| compound | system | functional | remark | lower limit of log10 of the uptake rate on oxidised Cu over that on SiO2 at 250 °C | lower limit of log10 of the uptake rate on oxidised Cu over that on SiO2 at 400 °C | lower limit of log10 of the uptake rate on oxidised Cu over that on SiO2 at 550 °C | upper bound on log10(r_ox-Cu/r_SiO2) at 250 °C | upper bound on log10(r_ox-Cu/r_SiO2) at 400 °C | upper bound on log10(r_ox-Cu/r_SiO2) at 550 °C |
|---|---|---|---|---|---|---|---|---|---|
| Cu2O(100) with 5.6 bridging OH per nm² (a model of copper's native oxide) versus amorphous SiO2 with 4.1 OH per nm² | initial uptake of MoO2Br2 with no inhibitor, precursor at 10 Pa | transition-state theory on r2SCAN+rVV10 (no better than guessing on published processes) | this method missed its lab check on sticking probabilities; first steps on ideal surfaces, not a film's selectivity; one patch of a glass that a learned potential made; the limits are for a further step that takes 1 s or no time; the slab has a lower form; this approach missed its lab check on selectivity | 2.2 | 2.6 | 2.4 | 4.6 | 4.5 | 4.0 |